First-principles data

compound & space group & case & method & E_vac − E_VBM [eV] \\
\hline
rhombohedral Rb1 Sc1 Te2(11-20) surface & #166 & 6.4 Å film & HISS & 4.60 \\
hexagonal Ca1 Hg1 Sn1(11-20) surface & #186 & 9.6 Å film & MS-B86bl & 3.41 \\